formula, space group, system, functional, work function [eV]
(100)-oriented NbO₈TiW₂ surface, Cmm2, 10.1 Å film, BEEF-vdW, 4.22